[r²SCAN+D4] Li2AuBi [Pnma], (100)-oriented surface: WF = 3.53 eV
[r²SCAN+rVV10] PdSe2O7 [I4/m], (100) surface: WF = 8.52 eV
[r2SCAN meta-GGA] FeCoAl2 [Imma], (114)-oriented surface: WF = 4.80 eV
[r2SCAN meta-GGA] ScTiFe3Si [P6_3mc], (10-10)-oriented surface: WF = 4.01 eV
[r2SCAN meta-GGA] Nb2Fe [I4/mmm], (213)-oriented surface: WF = 3.82 eV
[r2SCAN meta-GGA] MnFeSi2 [P2_1], (10-2)-oriented surface: WF = 4.45 eV
[r2SCAN meta-GGA] Fe6SiB [P2_1/m], (010)-oriented surface: WF = 3.73 eV
[r2SCAN meta-GGA] Mn2CuGa [P4/mmm], (111)-oriented surface: WF = 4.43 eV
[r²SCAN+rVV10] TlAg2IO6 [R-3], (10-14)-oriented surface: WF = 6.43 eV
[r2SCAN meta-GGA] PrZn3 [Pnma], (211)-oriented surface: WF = 3.55 eV
[r2SCAN meta-GGA] W2Tc2H3 [Pbam], (010)-oriented surface: WF = 4.33 eV
[DFT (PBEsol)] Mn2C [Pnnm], (111)-oriented surface: WF = 4.98 eV
[r2SCAN meta-GGA] Cu4TeSe5 [Pmmn], (100)-oriented surface: WF = 5.31 eV
[r²SCAN+rVV10] InGaSnGe2Te [Pmma], (013)-oriented surface: WF = 4.53 eV
[r2SCAN meta-GGA] Hf5NbC6 [C2/m], (10-1)-oriented surface: WF = 3.76 eV
[r2SCAN meta-GGA] WCo3 [P-6m2], (11-21)-oriented surface: WF = 4.11 eV
[r2SCAN meta-GGA] Nb3VN4 [P63/mmc], (11-28) surface: WF = 3.28 eV
[r2SCAN meta-GGA] LiV3Se4 [P-43m], (110)-oriented surface: WF = 4.53 eV
[r2SCAN meta-GGA] Zr3N [P6_322], (11-22)-oriented surface: WF = 3.13 eV
[r2SCAN meta-GGA] CsPt2In [C2/c], (11-2)-oriented surface: WF = 2.83 eV
[r2SCAN meta-GGA] Zr5C4Sb [Pmma], (100)-oriented surface: WF = 5.31 eV
[r2SCAN meta-GGA] Li2Mn2GaTe5 [P2_1], (20-1)-oriented surface: WF = 5.39 eV
[r²SCAN+rVV10] MoCr2Mn2 [I4/mmm], (116) surface: WF = 3.86 eV
[r²SCAN+rVV10] silver bismuthate (AgBiO3) [R-3], (0001)-oriented surface: WF = 6.33 eV